| Crystal | Space group | Theory | Result |
|---|---|---|---|
| cubic Mn6Ni16As7 | Fm-3m, #225 | r2SCAN+SOC | orbital moments (spins along a, Mn) 0.007 μB |
| trigonal Sr2Pd4InSn | P-3m1, #164 | r2SCAN meta-GGA | shear modulus 26.0 GPa; Young's modulus 67.2 GPa; Poisson ratio 0.29; density 7.24 g/cm³; hydrostatic bulk modulus 47.9 GPa; universal anisotropy index 1.2 |
| monoclinic Gd2WO6 | P2/c, #13 | r2SCAN meta-GGA | electron mass (at 2° from [10−1]) 4.4 m_e; electron mass (along b) 5.5 m_e; electron mass (at 21° from [101]) 8.2 m_e |
| rhombohedral Ba8Pd3Ag | R-3m, #166 | r2SCAN+rVV10 | plasma frequency 2.23 eV; rms Fermi velocity 3.80 ×10⁵ m/s; resistivity times mean free path 40.1 ×10⁻¹⁶ Ω m²; lowest plasma frequency 2.19 eV; highest plasma frequency 2.25 eV; resistivity times mean free path along best axis 39.5 ×10⁻¹⁶ Ω m² |
| Sr2NiIrGa4 | Amm2 | r2SCAN meta-GGA | absorption of a small sphere in water (400 to 700 nm) 26 μm²/μm³; absorption of a small sphere in water (700 to 1350 nm) 5.5 μm²/μm³ |
| KBiW2O8 | C2/c | r2SCAN shifted to the HSE06 gap | refractive index at 589 nm (perpendicular to the ab plane) 2.25; refractive index at 589 nm (along a) 2.26; refractive index at 589 nm (along b) 2.33 |
| orthorhombic Sr3BiO3Cl3 | Pnma, #62 | HSE06 hybrid DFT | computed least direct gap 5.23 eV; computed band gap with spin-orbit coupling 5.06 eV; computed least direct gap with spin-orbit coupling 5.07 eV |
| tetragonal LaScCu2 | P4/mmm, #123 | r2SCAN meta-GGA | interband ε2 (3 eV) 10; interband ε2 (5 eV) 7.3 |
| hexagonal Y3Mg3PtGe2 | P-62m, #189 | r2SCAN meta-GGA | colour CIELAB (L*) 73; colour CIELAB (a*) 8; colour CIELAB (b*) -5; colour CIELAB (C*) 10 |
| tetragonal Ac2Au3Al4Ge | P-4m2, #115 | r2SCAN meta-GGA | computed band gap with spin-orbit coupling 0.00 eV |
| monoclinic C3H5ClN2O | P21/c, #14 | r2SCAN+rVV10 shifted to the HSE06 gap | refractive index at long wavelengths 1.70; electronic permittivity 2.89; refractive index at 589 nm 1.73; birefringence at long wavelengths 0.165; birefringence at 589 nm 0.176; Abbe number 38 |
| monoclinic Sr3Mg2Ga4 | C2/m, #12 | r2SCAN meta-GGA | interband ε2 (3 eV) 10; interband ε2 (5 eV) 3.9 |
| triclinic C14H15F6IrO | P-1, #2 | r2SCAN+rVV10 | electrons per atom (filled shells, O 2p) 4.4; band centre from the valence band top (filled shells, O 2p) -6.10 eV; electrons per atom (filled shells, F 2p) 5.1; band centre from the valence band top (filled shells, F 2p) -6.91 eV |
| hexagonal Ag3ScF6 | P6322, #182 | r2SCAN meta-GGA | field gradient Vzz (Sc) -1.76 ×10²¹ V/m²; field gradient's asymmetry (Sc) 0.00; quadrupole coupling size (Sc) 9.37 MHz; highest NQR line (Sc) 2.01 MHz; field gradient Vzz (F) 3.44 ×10²¹ V/m²; field gradient's asymmetry (F) 0.81 |
| monoclinic K2LaNpTe4 | P2/m, #10 | r2SCAN+rVV10 | formation energy -1.59 eV per atom |
| orthorhombic KNi4(PO4)3 | Pnnm, #58 | r2SCAN+U shifted to the HSE06 gap | refractive index at 589 nm (along a) 1.73; refractive index at 589 nm (along b) 1.71; refractive index at 589 nm (along c) 1.73 |
| orthorhombic Pd2AuAs | Cmcm, #63 | HSE06 hybrid DFT | computed band gap with spin-orbit coupling 0.00 eV |
| Cr2RhN | P-6m2 | r2SCAN meta-GGA | mean Bader basin volume (Cr) 9.2 Å³; mean Bader basin volume (Rh) 17.0 Å³; mean Bader basin volume (N) 9.3 Å³ |
| monoclinic CaLaMnFeO6 | Pc, #7 | r2SCAN+U | formation energy -2.72 eV per atom |
| BaTmFe4O7 | P21 | r2SCAN+U | net moment without 4f moments 1 μB per formula unit; magnetisation without 4f moments 0.066 T |
| tetragonal LaFeRuP2 | I-4m2, #119 | r2SCAN meta-GGA | states at the Fermi level per eV per atom of its element (La 5d) 0.85; states at the Fermi level per eV per atom of its element (La 4f) 0.14; states at the Fermi level per eV per atom of its element (Fe 3d) 1.23; states at the Fermi level per eV per atom of its element (Ru 4d) 0.52; states at the Fermi level per eV per atom of its element (P 3p) 0.23 |
| orthorhombic Ca2AgBiS4 | Fmm2, #42 | r2SCAN meta-GGA | electron density of states mass 0.45 m_e; effective density of conduction states at 300 K 7.5e+18 per cm³; distance to the next conduction band 0.09 eV; hole mass 0.66 m_e; hole density of states mass 1.8 m_e; effective density of valence states at 300 K 5.9e+19 per cm³ |
| monoclinic CoPtCl6 | C2/c, #15 | HSE06 hybrid DFT | computed least direct gap 3.17 eV; computed band gap with spin-orbit coupling 3.14 eV |
| tetragonal Ca2MgPt4Sn3 | P-4m2, #115 | r2SCAN meta-GGA | resistivity times mean free path along worst axis 27.2 ×10⁻¹⁶ Ω m² |
| monoclinic Rb2PuO2F4 | C2/m, #12 | r2SCAN meta-GGA | magnetisation 0.15 T |
| tetragonal ordered Ta0.8Nb0.2Ir | P4/mmm, #123 | r2SCAN meta-GGA | states at the Fermi level 0.70 per eV per atom |
| orthorhombic LaMg2TaN4 | Pmn21, #31 | r2SCAN meta-GGA | bulk over shear modulus 2.63; longitudinal sound speed 5.45 km/s; transverse sound speed 2.74 km/s; mean sound speed 3.07 km/s; Debye temperature 370 K; minimum lattice thermal conductivity 1.0 W/(m K) |
| monoclinic La3YRu2 | C2/m, #12 | r2SCAN meta-GGA | field gradient Vzz (Y) -0.75 ×10²¹ V/m²; field gradient's asymmetry (Y) 0.15 |
| orthorhombic LiIn3Cl4 | Pmn21, #31 | r2SCAN+rVV10 | field gradient Vzz (Li) 0.067 ×10²¹ V/m²; field gradient's asymmetry (Li) 0.01; quadrupole coupling size (Li) 0.065 MHz; highest NQR line (Li) 0.032 MHz |
| tetragonal V2MoCr | P4/mmm, #123 | r2SCAN meta-GGA | field gradient Vzz (V) -0.09 ×10²¹ V/m²; field gradient's asymmetry (V) 0.00; quadrupole coupling size (V) 0.111 MHz; highest NQR line (V) 0.024 MHz; field gradient Vzz (Mo) -0.84 ×10²¹ V/m²; field gradient's asymmetry (Mo) 0.00 |
| cubic Fr2LiYbI6 | Fm-3m, #225 | r2SCAN+rVV10 | states at the Fermi level 0.66 per eV per atom |
| Y4PS2 | C2/m | r2SCAN meta-GGA | resistivity times mean free path along worst axis 40.4 ×10⁻¹⁶ Ω m² |